DFT results

## AlCuNi6 (P4/mmm)
r2SCAN meta-GGA results
lowest energy change on exchanging the positions of two dissimilar atoms: -0.05 eV

## Sc6CN2 (C2/m)
r2SCAN meta-GGA results
mass density: 3.47 g/cm³
energy above the convex hull of competing phases: 22 meV per atom
cohesive energy of the solid: 5.75 eV/atom
DOS(E_F): 0.54 per eV per atom

## ZnNdAsO (R-3m)
r2SCAN meta-GGA results
E_f: -2.00 eV/atom

## InSc3S6 (R3)
G0W0 with the Bethe-Salpeter equation (from r2SCAN) results
lowest G₀W₀-BSE excitation energy at Q = 0: 2.93 eV
computed exciton binding energy included in the optical gap: 0.21 eV

## ordered Ga0.8Al0.2N (I-4m2)
r2SCAN meta-GGA results
mass density: 5.58 g/cm³
energy above the convex hull of competing phases: 12 meV per atom
cohesive energy of the solid: 4.73 eV/atom

## Ba8Zn7PtC8O24F16 (Pm)
r2SCAN meta-GGA results
shear modulus: 32 GPa
modulus of elasticity in tension: 82 GPa

## wurtzite-stannite copper magnesium tin sulfide
r2SCAN meta-GGA results
E_f: -0.73 eV/atom

## RuNi2La4 (I-42d)
r2SCAN meta-GGA results
bulk modulus B_0: 51 GPa